r2SCAN+rVV10 on rescaled rev-vdW-DF2 geometries run on single substitutional C impurity in the surface plane of W(100), relaxed C position: off-site (remark: the same calculation in rev-vdW-DF2 missed its lab check on pure metals; metastable, as the impurity lies lower away from the site) finished: substitutional defect formation energy (μ_C from gaseous CH₄ minus 2 H₂, μ_W from bulk solid W) = 0.98 eV, solute segregation energy (zero at the corresponding site 4.6 Å deep, negative where this site is more stable) = -3.64 eV
rev-vdW-DF2 run on Al-terminated Al₃Ta(110) with one Al atom in the surface plane replaced by Ru (remark: this method missed its lab check on pure metals) finished: ΔE_sub (Ru from Ru(s), Al to Al(s)) = 1.06 eV, solute segregation energy (zero at the corresponding site 5.3 Å deep, negative where this site is more stable) = 0.32 eV
BEEF-vdW on rescaled rev-vdW-DF2 geometries run on single Ga_Al defect 4.7 Å beneath the Al-terminated (001) surface of θ-CuAl₂ (remark: the same calculation in rev-vdW-DF2 missed its lab check on pure metals) finished: substitutional incorporation energy (Ga source: gaseous GaH₃ minus 3/2 H₂, Al sink: crystalline Al) = -1.15 eV
rev-vdW-DF2 run on As in place of one Co atom 2.1 Å below the Al/Co-terminated CoAl(110) surface (remark: this method missed its lab check on pure metals; metastable, as a structure with a displaced host atom lies over 1 eV lower) finished: E_f(As_Co) vs. AsH₃(g) − 3/2 H₂(g) and FM solid Co = 1.06 eV, solute segregation energy (zero at the corresponding site 4.1 Å deep, negative where this site is more stable) = -1.16 eV
r2SCAN+rVV10 on rescaled rev-vdW-DF2 geometries run on Zn in place of one Cu atom 2.1 Å below the Cu(111) surface (remark: the same calculation in rev-vdW-DF2 missed its lab check on pure metals) finished: ΔE_sub (Zn from Zn(s), Cu to Cu(s)) = -0.22 eV, solute segregation energy (zero at the corresponding site 4.1 Å deep, negative where this site is more stable) = 0.02 eV
BEEF-vdW on rescaled rev-vdW-DF2 geometries run on substitutional B impurity at a lattice site 1.8 Å beneath the (100) surface of Ir, relaxed B position: off-site (remark: the same calculation in rev-vdW-DF2 missed its lab check on pure metals; the real surface reconstructs, unlike this one) finished: substitutional incorporation energy (B source: gaseous BH₃ minus 3/2 H₂, Ir sink: crystalline Ir) = -0.82 eV, solute segregation energy (zero at the corresponding site 3.8 Å deep, negative where this site is more stable) = -1.55 eV
rev-vdW-DF2 run on W in place of one Al atom 4.4 Å below the Al/Ir-terminated IrAl(110) surface (remark: this method missed its lab check on pure metals) finished: ΔE_sub (W from W(s), Al to Al(s)) = 3.27 eV
r²SCAN run on substitutional iridium on an tungsten site in a-WSi₂, mean of the per-site values (remark: not checked against measurements; a learned potential made the glass) finished: substitutional formation energy referenced to bulk Ir and bulk W = -0.77 eV
r2SCAN+rVV10 on rescaled rev-vdW-DF2 geometries run on Ni substituting for one Al atom at a depth of 5.4 Å in Al-terminated Al₃Ti(110) (remark: the same calculation in rev-vdW-DF2 missed its lab check on pure metals) finished: ΔE_subst with ferromagnetic Ni(s) as source and Al(s) as sink = 0.62 eV
RPBE on rescaled rev-vdW-DF2 geometries run on molybdenum incorporated at one Si lattice site 2.5 Å beneath the Si-terminated (112) surface of MoSi₂ (tetragonal) (remark: the same calculation in rev-vdW-DF2 missed its lab check on pure metals) finished: ΔE_sub (Mo from Mo(s), Si to Si(s)) = 1.87 eV, solute segregation energy (zero at the corresponding site 4.4 Å deep, negative where this site is more stable) = -0.31 eV
BEEF-vdW on rescaled rev-vdW-DF2 geometries run on S in place of one Co atom in the top plane of the ferromagnetic Co(0001) surface (remark: the same calculation in rev-vdW-DF2 missed its lab check on pure metals) finished: substitutional formation energy (S from H₂S(g) − H₂(g), Co to ferromagnetic solid Co) = -0.94 eV, solute segregation energy (zero at the corresponding site 4.0 Å deep, negative where this site is more stable) = -1.75 eV
r2SCAN+rVV10 on rescaled rev-vdW-DF2 geometries run on P substituting for one Si atom at a depth of 1.5 Å in Si-terminated CoSi₂(111) (remark: the same calculation in rev-vdW-DF2 missed its lab check on pure metals; the thin clean slab is slightly more stable with its upper planes slid) finished: substitutional incorporation energy (P source: gaseous PH₃ minus 3/2 H₂, Si sink: crystalline Si) = -0.15 eV, solute segregation energy (zero at the corresponding site 6.1 Å deep, negative where this site is more stable) = -0.01 eV